Calculated properties

## Ir self-diffusion along the coincidence interface of Ir(111) with N-terminated WC-type TaN(0001), matched at 16:13 surface cells, rotated by 13.9°, TaN strained by 2.7% and 2.7%
DFT (PBEsol) results
remark: the same calculation in r2SCAN missed its lab check; an idealized interface
activation energy including any defect formation (along [-101]): 2.31 eV
activation energy including any defect formation (along [1-21]): 2.31 eV
activation energy in the easiest direction minus the bulk's: -2.40 eV

## carbon-doped oxide (SiCOH) with one CH3 per Si (amorphous Si22C22O33H66 model), one CH4 molecule, at one cell's lowest site, centred 2.1 Å from the nearest atom of the undisturbed glass, closest contact H to H 2.43 Å
r²SCAN on r²SCAN+rVV10 geometries results
remark: not checked against measurements; the glass is a bond-switching model
solution energy (from the free gas, negative if bound): 0.00 eV